Computed values

MnAg$_7$F$_{12}$ in P$\bar{1}$; r2SCAN+U; occupation n_4d per Ag atom: 9.8; occupied Ag 4d band center relative to the Fermi level: -1.60 eV; occupation n_3d per Mn atom: 4.6; occupied Mn 3d band center relative to the Fermi level: -5.71 eV; occupation n_2p per F atom: 5.6; occupied F 2p band center relative to the Fermi level: -4.29 eV